Calculations on La substituting for Fe in rhombohedral BiFeO3 [R3c] (1 in 6) with PBE yield a cell parameter a of 5.732 angstrom, a lattice constant c of 14.48 angstrom, a mean dopant–neighbour distance over the 6 closest atoms of 2.384 angstrom and a volumetric strain based on volume per atom of 7.528 %.

With PBE, we obtain for a (100)-oriented Al5V2 surface [P4/mbm] (13.4 Å thick film) a calculated bandgap energy of 0.00 eV.

With PET-OMAD-S (machine-learned potential), we obtain for substitutional P on the As site (P_As) in ThCr2Si2-type Ru2BaAs2 (1 of 10 replaced) an energy of substitution of -0.80 eV.

Calculations on ordered Sc0.75Al0.25N [R-3m] with HSE06 yield a calculated max. energy gap near E_F of 1.249 eV and a calculated electronic gap between occupied and empty levels of 1.249 eV.

With rev-vdW-DF2, we obtain for a sheet of In2AsBi [P4mm] (1 layer) a calculated bandgap energy of 0.00 eV.

With PBE, we obtain for a (100)-oriented HfSiO4 surface [P-42_1m] (4.5 Å thick film) a calculated lowest direct bandgap of 5.361 eV.

With WC, we obtain for Fe [Fm-3m] (remark: doubtful) a density of electronic states g(E) within roughly 0.4 eV on either side of the Fermi level of 1.625 states/eV per atom.

Calculations on a neutral interstitial Cu atom (Cu_i) in ordered Hf0.5Ti0.5O2 [Pmc2_1] (24-site supercell, all Δμ = 0 relative to the elemental phases) with PBEsol yield an energy of formation of 2.30 eV.

Calculations on an isolated sheet of ZrHf2Se6 [C2/m] (1 ML) with vdW-DF-cx (remark: doubtful: it includes the strain energy of another functional's geometry) yield a ΔH_f of -1.26 eV atom⁻¹.

Calculations on substitutional C on the N site (C_N) in LiNaAsPN4 [I-4] (1 of 16 replaced) with PBEsol yield a calculated max. energy gap near E_F of 2.732 eV and a calculated electronic gap between occupied and empty levels of 0.666 eV.

Calculations on CoNiSi2 [Pmc21] with LDA yield a density of electronic states g(E) within roughly 0.2 eV on either side of the Fermi level of 0.328 states/eV per atom.

With PET-MAD-S 1.6 (machine-learned potential), we obtain for Sn2GeSi21 [Cmm2] a bulk elastic modulus of 75 GPa.

With LDA (VWN), we obtain for a (110)-oriented Heusler AlAu2Mn surface (9.0 Å thick film) a net spin moment of 1.03 μB/atom.

With PBE, we obtain for substitutional Zn on the Al site (Zn_Al) (site 1 of 3) in ordered In0.5Al0.5N [Cm] (1 of 9 replaced) an energy of substitution of 4.00 eV.

Calculations on the neutral S vacancy (V_S) (site 3 of 3) in a sheet of ordered WSe0.25S1.75 (36-site supercell) with GFN1-xTB (tight binding) yield a calculated max. energy gap near E_F of 1.396 eV and a calculated electronic gap between occupied and empty levels of 1.396 eV.

Calculations on a (001)-oriented monoclinic Ag2CO3 surface (14.8 Å thick film) with PBE yield an electron affinity of 5.37 eV.

Calculations on V3Ta2CN4 [I4/mmm] with r2SCAN (remark: doubtful: it includes the strain energy of another functional's geometry) yield a ΔH_f of -0.99 eV atom⁻¹.

Calculations on the neutral C vacancy (V_C) in 3C-SiC (54-site supercell) with PBE yield an average nearest-neighbor outward relaxation at the defect site of 0.021 angstrom and a largest displacement of a host atom of 0.021 angstrom.

Calculations on a (001)-oriented spinel TiS2 surface (9.6 Å thick film) with PBE yield a surface energy per unit area of 0.35 J/m^2.

Experimentally, GaLiSe2 (Pna21) has a density of 4.24 g/cm³ (single crystal, calculated from X-ray cell). Calculations on GaLiSe2 [R3m] with PBE yield a cell parameter a of 4.058 angstrom, a lattice constant c of 20.41 angstrom, a mass density of 4.015 g/cm^3, a ⟨d_NN⟩ of 2.413 angstrom and an average distance from Ga to its 4 nearest neighbors of 2.516 angstrom.

With PET-OMat-S (machine-learned potential), we obtain for SnSi5Ge5C [Cm] a longitudinal sound speed in the polycrystalline material of 5.874 km s⁻¹, a transverse elastic wave velocity in the polycrystal of 3.509 km s⁻¹ and a Debye temperature Θ_D from the average sound velocity of 420.8 K.

With r2SCAN, we obtain for the neutral Cu vacancy (V_Cu) in AlCuAg [Imm2] (27-site supercell, all Δμ = 0 relative to the elemental phases) an energy of formation of 0.36 eV.

With HSEsol, we obtain for a sheet of HfZr3S2Se4Te2 (remark: doubtful: it includes the strain energy of another functional's geometry) an E_mix (reference: Hf2SSe2Te and Zr2SSe2Te sheets of the same type) of 0.124 meV/atom.

Calculations on a sheet of WSeTe [P-3m1] (1 layer) with PBE+D3(BJ) (remark: doubtful) yield an electron affinity of 3.81 eV.